Calculated properties

Compound & Space group & Case & Theory & Remark & Result \\
\hline
bare TiN(100) & - & reaction RuO4 → RuO3* + O* at a full inhibitor layer of N,N-dimethylaniline (bound by PhNMe2 → C8H10N* + ½ H2; 2.2 per nm²), 1.78 nm² cell & r²SCAN+rVV10 & an unconfirmed saddle; its electronic state is in doubt & Ru–O distance of the forming or breaking bond in the activated complex 2.85 angstrom; Ru–Ti distance of the forming or breaking bond in the activated complex 3.34 angstrom; O–Ti distance of the forming or breaking bond in the activated complex 3.46 angstrom \\
amorphous indium gallium zinc oxide with an atomic ratio of In:Ga:Zn = 1:2:1 & - & Zn atom (bonded to 5 O; to 4 O without the defect; 3.62 Å from the defect) at an O vacancy holding one H (charge +1; as H on metal; the missing O was bonded to 1 In, 1 Ga and 1 Zn; nearest metals Ga at 1.8 Å, In at 2.1 Å, Zn at 2.5 Å, Ga at 2.8 Å and Zn at 3.4 Å) & DFT (r2SCAN) & such values missed their lab check; a learned potential made the glass & ⁶⁷Zn quadrupole coupling C_Q (eQV_zz/h) -11.9 MHz; quadrupolar asymmetry parameter ηQ 0.45 \\
gas-phase reaction Si(NHMe)(OMe)3 → Si(OMe)3 + NHMe & - & - & r²SCAN-D4//PBE0-D3(BJ) & not checked against measurements & BDE at 298 K 417.3 kJ mol⁻¹ \\
amorphous indium gallium zinc oxide with an atomic ratio of In:Ga:Zn = 1:3:2 & - & O atom (bonded to 2 Ga and 2 Zn; 3.60 Å from the defect) at an O vacancy (charge 0; the missing O was bonded to 1 In and 3 Ga; nearest metals Ga at 1.4 Å, Ga at 1.5 Å, Ga at 2.4 Å, In at 2.4 Å and Ga at 3.2 Å) & HSE06 on r²SCAN geometries & such values missed their lab check; a learned potential made the glass & C_Q(¹⁷O) 4.04 MHz \\
reactant complex (RC) for the ligand-exchange reaction TaBr5 + Al(C2H5)3 → Ta(C2H5)Br4 + Al(C2H5)2Br in the gas phase & - & singlet & PBE0-D3(BJ)//ωB97X-D3(BJ) & not checked against measurements & H − H(separated reactants) at 298 K -46.9 kJ mol⁻¹ \\
gas-phase reaction SiF3(OH) → SiF3 + OH & - & - & r²SCAN-D4//PBE0-D3(BJ) & not checked against measurements & BDE at 298 K 555.9 kJ mol⁻¹ \\
a-Ta2O5 with a surface OH coverage of 4.7 per nm² & - & aniline adsorbed, 1.27 nm² cell & ωB97M-V//r²SCAN+rVV10 & not checked against measurements; one patch of a glass that a learned potential made; the slab has a lower form & molecular E_ads, negative for exothermic adsorption -1.59 eV \\
cyclo[C(CHC)CCHCHCH](ads) → cyclo[C(CHC)CCCHCH](ads) + H(ads) over Al-terminated RuAl (100) & - & - & RPBE//rev-vdW-DF2 & not checked against measurements & ΔE of reaction with adsorbates at infinite separation 0.44 eV \\
Ge (germanium) & Fd-3m, cubic & in uniaxial strain normal to (100), lateral lattice held & DFT (r2SCAN) & - & volume change at 1.2% tensile strain 1.2 %; volume change at 3% tensile strain 3.0 %; volume change at 6% tensile strain 6.0 %; volume change at 9% tensile strain 9.0 %; volume change at 12% tensile strain 12.0 %; volume change at 15% tensile strain 15.0 % \\
Al lattice-matched in-plane to an Ir(110) substrate & - & 2 monolayers & r²SCAN+rVV10 & - & Φ 4.43 eV; shortest interfacial bond length to substrate Ir 2.58 angstrom; average Bader charge of the first-layer atoms 1.81 e; magnitude of the Hirshfeld spin moment per top-layer atom 0.00 μB \\
Al (aluminum) & Fm-3m, cubic & vacancy-mediated jump of one Mo solute atom into an adjacent vacant Al site, 2.83 Å jump with fractional vector 0, 0.5, 0.5 & RPBE + a wind-force scattering model & the same calculation in r2SCAN missed its lab check & electron-wind coefficient K = Z*_wind ρ for current along the jump (negative for a push along the electron flow) -1550 μΩ·cm \\
gaseous GaMe2(hfac)⁺ & - & doublet, cation of: (hexafluoroacetylacetonato)dimethylgallium & ωB97X-D3(BJ) & - & q_Hirshfeld(Ga) 0.63 e; lowest net Hirshfeld charge of an individual CH₃ ligand 0.05 e; most positive methyl ligand charge (Hirshfeld) 0.26 e; Hirshfeld charge on the hexafluoroacetylacetonato ligand 0.06 e; Hirshfeld spin population on the Ga atom 0.13; lowest Hirshfeld ligand spin population ρs(CH3) 0.12 \\
NH_ads → H_ads + N_ads on CoAl(110), Al/Co-terminated & - & - & harmonic transition-state theory on RPBE//rev-vdW-DF2 & - & base-10 logarithm of the forward reaction rate constant in s⁻¹ at 200 °C -0.1; base-10 logarithm of the forward reaction rate constant in s⁻¹ at 300 °C 2.3; base-10 logarithm of the forward reaction rate constant in s⁻¹ at 400 °C 4.0; base-10 logarithm of the per-site reverse rate constant in s⁻¹ at 300 °C and unit coverages 0.9 \\
amorphous indium gallium zinc oxide with an atomic ratio of In:Ga:Zn = 3:1:2 & - & Ga atom (bonded to 4 O; 3.41 Å from the defect) at interstitial H (charge -1; as a hydroxyl; nearest metals In at 2.7 Å, In at 2.8 Å, In at 2.8 Å, Ga at 2.9 Å and Zn at 3.3 Å) & HSE06 on r²SCAN geometries & such values missed their lab check; a learned potential made the glass; it may ionize in a larger cell; metals trap two of the electrons, and in HSE06 such forms are almost never as stable as charge +1 & C_Q(⁷¹Ga) -13.0 MHz \\
bixbyite indium(III) oxide & - & vacancy–H defect pair (V_In–H_i), charge -1, spin 1/2, on the In site with 6 O at a mean 2.19 Å, about C1 symmetry, nucleus: O with 3 In at 2.18 to 2.29 Å, with the most spin & r²SCAN on HSE06 geometries & this charge is never the stable one & ¹⁷O NQCC -11.5 MHz; Voronoi atomic spin population ρ 0.801 electrons \\
alpha-aluminum oxide & R-3c, rhombohedral & C–N defect pair (C_O–N_O), charge +2, spin 1/2, about C1 symmetry, nucleus: Al with 4 O at 1.78 to 2.06 Å, 1 N at 1.97 Å and 1 C at 2.14 Å, 2.14 Å from the atom with the most spin & r²SCAN on HSE06 geometries & - & quadrupole coupling constant CQ(²⁷Al) -7.27 MHz; Voronoi atomic spin population ρ 0.036 electrons \\